1. InGaZnO₄ in the amorphous state, O atom (bonded to 2 In, 1 Ga and 1 Zn; 3.34 Å from the defect) at an O vacancy (charge +2; the missing O was bonded to 3 In and 1 Ga; nearest metals In at 2.2 Å, Ga at 2.2 Å, In at 2.4 Å, In at 2.9 Å and Zn at 3.5 Å): r²SCAN (remark: such values missed their lab check; a learned potential made the glass) ¹⁷O quadrupole coupling C_Q (eQV_zz/h) -2.15 MHz, ηQ 0.62